Simulation summary

When In₂GaAl₃N₆ (Cm, No. 8) ((001) biaxial strain, ε = +1.5%) is calculated with optB88-vdW, the calculated minimum direct band gap is 1.821 eV. When BaSnTi₂O₆ (P4/mmm, No. 123) is calculated with DFT (LDA) (remark: doubtful), the conduction-band effective mass is 0.60 m_0.